Q: What does r2SCAN + SOC give for K3B5O8(OH)2 (space group Fdd2)?
A: The spin splitting ΔE$_{VB}$ is 0.00 meV and the magnitude of the conduction-band spin splitting is 0.00 meV.

Task: estimate the r2SCAN + SOC result for rhombohedral Pb$_{3}$(AsO$_{4}$)Br$_{3}$ (space group R3m).
Answer: spin splitting ΔE$_{VB}$ 57 meV and magnitude of the conduction-band spin splitting 110 meV

Task: estimate the r2SCAN + SOC result for monoclinic Ba$_{2}$CaAl$_{2}$As$_{4}$ (space group C2/m).
Answer: spin splitting ΔE$_{VB}$ 0.00 meV, α (VB spin splitting) 0.00 eV Å, magnitude of the conduction-band spin splitting 0.00 meV and spin-splitting coefficient α for conduction electrons 0.00 eV Å

Q: What does r2SCAN + SOC give for orthorhombic Ba$_{3}$SiAs$_{4}$ (space group Pnma)?
A: The spin splitting ΔE$_{VB}$ is 0.00 meV, the α (VB spin splitting) is 0.00 eV Å, the magnitude of the conduction-band spin splitting is 0.00 meV and the spin-splitting coefficient α for conduction electrons is 0.00 eV Å.

Task: estimate the r2SCAN + SOC result for trigonal AcAuAsH (space group P3m1).
Answer: spin splitting ΔE$_{VB}$ 26 meV, α (VB spin splitting) 0.46 eV Å, magnitude of the conduction-band spin splitting 2 meV and spin-splitting coefficient α for conduction electrons 0.14 eV Å

Task: estimate the r2SCAN + SOC result for monoclinic LaSb$_{3}$Te$_{6}$ (space group P2$_{1}$/m).
Answer: spin splitting ΔE$_{VB}$ 0.00 meV, α (VB spin splitting) 0.00 eV Å, magnitude of the conduction-band spin splitting 0.00 meV and spin-splitting coefficient α for conduction electrons 0.00 eV Å

Q: What does r2SCAN + SOC give for orthorhombic IrPTe (space group Pmn2$_{1}$)?
A: The spin splitting ΔE$_{VB}$ is 92 meV, the magnitude of the conduction-band spin splitting is 0.00 meV and the spin-splitting coefficient α for conduction electrons is 0.20 eV Å.

Task: estimate the r2SCAN + SOC result for trigonal LuCuS$_{2}$ (space group P3m1).
Answer: spin splitting ΔE$_{VB}$ 0.00 meV, magnitude of the conduction-band spin splitting 0.00 meV and spin-splitting coefficient α for conduction electrons 0.10 eV Å